Simulation summary

When a Mo atom (bonded to 2 O and 2 Cl, and to 2 O of the surface) of intact adsorbed MoO2Cl2 on a-Ta2O5 with OH coverage of 4.7 nm⁻² (0.79 nm⁻² coverage) is calculated with r²SCAN+rVV10 (remark: one small patch, and a learned potential made the glass; the surface is metastable, as it has a lower form), the z − z(top heavy atom of the adsorbate-free surface) is -0.7 Å. We ran r²SCAN+rVV10 on an F atom (bonded to C; F-C 1.30 Å; one of 2 alike) of intact adsorbed hexafluorobutadiene on clean m-HfO2(001) (0.95 nm⁻² coverage) (remark: the surface is metastable, as it has a lower form; at best metastable, as a reacted form is lower; a bond of the surface opens) and found that its z − z(top heavy atom of the adsorbate-free surface) is 4.0 Å. When a C atom (in C4CrO4; bonded to O and Cr, and to Rh of the surface; C-O 1.17 Å, C-Cr 2.02 Å, C-surface Rh 2.03 Å) of reacted Cr(CO)6 (split into C4CrO4 (on Rh) and 2 × CO (on Rh)) on bare Rh(111) (coverage 1.01 per nm²) is calculated with r²SCAN+rVV10 (remark: other products may be lower), the z − z(top heavy atom of the adsorbate-free surface) is 2.3 Å. We ran r²SCAN+rVV10 on a C atom (in C9H9O3Ru; bonded to O and Ru, and to Pt of the surface; C-O 1.17 Å, C-Ru 2.00 Å, C-surface Pt 2.04 Å) of the adsorbed product of the step Ru(dmbd)(CO)3 → C9H9O3Ru* + H* (Ru(dmbd)(CO)3 dissociates at a C-H bond of one of the diene's methyls; dmbd = 2,3-dimethylbutadiene) on Pt(111), with a quarter layer of O in fcc hollows (2×2) (coverage 0.94 per nm²) (remark: the program warned about the relaxation's electronic state; the product may have lower forms) and found that its z − z(top heavy atom of the adsorbate-free surface) is 1.0 Å. We ran r²SCAN+rVV10 on a C atom (bonded to 3 H and C; one of 6 alike) of intact adsorbed La(iPrCp)3 on α-cristobalite SiO2(101) with 4.9 single silanols per nm² (coverage 0.61 per nm²) and found that its z − z(top heavy atom of the adsorbate-free surface) is 5.9 Å. We ran r²SCAN+rVV10 on a C atom (bonded to N and 3 C; C-N 1.51 Å, C-C 1.52 to 1.53 Å) of intact adsorbed SiH2(NHtBu)2 on bare (0001) face of beta-Si3N4 (0.67 nm⁻² coverage) (remark: the surface is metastable, as it has a lower form; partly dissociated, with a bond stretched by over 18%; at best metastable, as a reacted form is lower) and found that its z − z(top heavy atom of the adsorbate-free surface) is 2.5 Å. We ran r²SCAN+rVV10 on an F atom (bonded to Mo; F-Mo 1.83 Å; one of 2 alike) of intact adsorbed MoF6 on (010)-oriented β-Ga2O3 with a hydroxylated surface (terminal OH: 5.8 × 10¹⁴ cm⁻², bridging OH: 5.8 × 10¹⁴ cm⁻²) (0.73 nm⁻² coverage) (remark: at best metastable, as a reacted form is lower; a bond of the surface opens) and found that its z − z(top heavy atom of the adsorbate-free surface) is 0.9 Å. When an O atom (in C4CoO4; bonded to C; O-C 1.16 Å; one of 6 alike) of reacted Co2(CO)8 (split into 2 × C4CoO4 (on Cu)) on bare Cu(111) (coverage 1.14 per nm²) is calculated with r²SCAN+rVV10 (remark: other products may be lower), the z − z(top heavy atom of the adsorbate-free surface) is 2.6 Å. When an O atom (bonded to C, and to Al of the surface; O-C 1.21 Å, O-surface Al 1.87 Å; one of 2 alike) of intact adsorbed W(CO)6 on clean AlN(10-10) (1.08 nm⁻² coverage) is calculated with r²SCAN+rVV10 (remark: at best metastable, as a reacted form is lower; a bond of the surface opens), the z − z(top heavy atom of the adsorbate-free surface) is 1.9 Å. When a C atom (bonded to N and 2 C; C-N 1.36 Å, C-C 1.40 to 1.41 Å) of intact adsorbed benzotriazole on bare anatase TiO2(101) (coverage 0.86 per nm²) is calculated with r²SCAN+rVV10, the z − z(top heavy atom of the adsorbate-free surface) is 3.3 Å.